First-principles data

Calculations on AuIn2BiSe2 (I-4m2) with r2SCAN yield a mean atomic volume of 31 Å³ per atom.